Simulation summary

r2SCAN ΔSCF on r2SCAN+rVV10 geometries gives a Hf atom (bonded to 3 N and 5 C, and to O and F of the surface) of intact adsorbed HfCp(NMe2)3 on surface-fluorinated monoclinic HfO2(001) bearing 7.6 bridging fluorine atoms per square nanometer (θ = 0.95 nm⁻²) (remark: its lab check passed, but had no case like this; one of several forms of this termination; the surface is metastable, as it has a lower form; less sure for a transition metal in a compound) a Hf 4f7/2 CLS relative to the substrate component of -0.51 eV, an initial-state component of the Hf 4f7/2 binding energy shift with respect to the substrate line of -0.26 eV and a core-hole screening contribution to the Hf 4f7/2 BE shift relative to the substrate signal of -0.25 eV.